Simulation summary

crystal  symmetry  method  energy of formation [eV per atom]
Mn2Co3Si (manganese cobalt silicide)  Cmmm  PET-OMat-S (machine-learned potential)  -0.30